First-principles data

Within r²SCAN+D4, C$_{4}$N$_{5}$S$_{3}$Cl$_{3}$ (space group P2$_{1}$/m) is found to have a total magnetic moment per atom of 0.0 μ_B/atom.
Rb$_{2}$CaSe$_{2}$O$_{6}$ (space group R-3m) was studied in r2SCAN, where its V/N equals 18 Å³/atom.
Fe3TiO6 (space group P1) was studied in r²SCAN+U, where its ΔE$_{f}$ equals -2.1 eV per atom.
NaLuW$_{2}$O$_{8}$ (sodium lutetium double tungstate) (space group I-4) was studied in r2SCAN, where its ΔE$_{f}$ equals -2.7 eV per atom.
Within rev-vdW-DF2, Ta$_{3}$I$_{7}$ (space group Cmce) is found to have a ΔE$_{f}$ of -0.5 eV per atom.
Within r2SCAN, Ga$_{4}$Pt$_{2}$Ni (space group P4/mmm) is found to have a V/N of 15 Å³/atom.
Mn(AsF6)2 (space group I-42d) was studied in r²SCAN+U, where its calculated E$_{g}$^dir equals 4.75 eV.
Li$_{4}$SbS$_{2}$Br$_{3}$ (space group P2$_{1}$/m) (compare: mixture) was studied in PBEsol against the same mixture, where its E(compound) − E(competing-phase mixture) in PBEsol equals 16 meV/atom.
Co$_{3}$TcP$_{2}$ (space group P2$_{1}$/m) was studied in r²SCAN+rVV10, where its ΔE$_{f}$ equals -0.5 eV per atom.
Within r2SCAN, Li5OCl3 (space group Cmcm) (no spin) is found to have a theoretical density of 2.02 g/cc and a cohesive energy of the solid of 3.63 eV per atom.
Within r²SCAN+U, FeMnKF$_{7}$ (space group Imma) is found to have a current spin polarization along the optimal direction of 0.0 %, a maximal altermagnetic spin-splitting energy of 0.00 eV, a mean altermagnetic band splitting of 0.000 eV and an altermagnetic (AM) stabilisation energy ΔE = min(E$_{non}$-AM) − min(E$_{AM}$) of -6.2 meV per magnetic atom.
Within r2SCAN, RuFe$_{2}$Ca$_{2}$O$_{8}$ (space group C2) (remark: the magnetic order is undecided) is found to have a total magnetic moment per atom of 0.2 μ_B/atom.
CaCsAs (space group P4/nmm) was studied in HSE06, where its calculated band gap equals 2.3 eV.
SiIF₅ (space group P1, no. 1) was studied in r²SCAN+D4, where its calculated E$_{g}$^dir equals 2.51 eV.
alpha-iron disilicide was studied in r²SCAN+rVV10, where its total magnetic moment per atom equals 0.0 μ_B/atom.
Be$_{2}$Eu$_{3}$Si$_{4}$ (space group P-62m) was studied in r2SCAN, where its modulus of rigidity (G) equals 63.1 GPa and its elastic modulus equals 145 GPa.
Be$_{2}$IrCo$_{3}$Ti$_{2}$ (space group Pn-3m) was studied in r2SCAN, where its V/N equals 11 Å³/atom.
Within r²SCAN+U, PtCo$_{2}$Mg$_{4}$O$_{8}$ (space group I4/mmm) is found to have a decomposition energy ΔE$_{d}$ (compound minus competing phases) of 31 meV/atom.
Within PBE, ordered LiLaSb$_{1.5}$As$_{0.5}$ (space group I4mm) is found to have a calculated band gap of 0.0 eV.
La2NiAlI (space group P-6m2) was studied in r2SCAN, where its theoretical density equals 5.71 g/cc and its cohesive energy of the solid equals 4.37 eV per atom.
Be$_{3}$CuMn$_{2}$ (space group P6$_{3}$/mmc) was studied in r2SCAN, where its ΔE$_{f}$ equals -0.2 eV per atom.
Within r2SCAN, PbGd$_{3}$N (space group Pm-3m) is found to have a theoretical density of 9.94 g/cc, a decomposition energy ΔE$_{d}$ (compound minus competing phases) of 22 meV/atom, a cohesive energy of the solid of 5.00 eV per atom and a DOS at the Fermi level of 0.47 per eV per atom.
Within HSE06+D3, HgAgI (space group F-43m) is found to have a total magnetic moment per atom of 0.0 μ_B/atom.
Within r²SCAN+rVV10, NiK$_{2}$Cl$_{6}$ (space group R-3m) is found to have a V/N of 24 Å³/atom.